Compound, Case, Theory, Remark, Vertical +1-to-0 level measured from the valence band maximum of 4H-SiC [eV], Franck-Condon relaxation energy in charge state 0 after the vertical transition from +1 [eV], ΔQ between the relaxed geometries of charge states +1 and 0 [amu^½ Å]
near-interfacial C atom occupying one Si site in a stack of SiO2 on the polar planes of 4H-SiC, "3.8 Å from the SiO2/4H-SiC(000-1) interface (C face, interface 2), on the SiC side, site bonded to 4 C", hybrid DFT (HSE06), one site in one model; one charge is only metastable; its depth differs with its charge; this method missed its lab check; includes rebonding, 1.29, 1.59, 3.4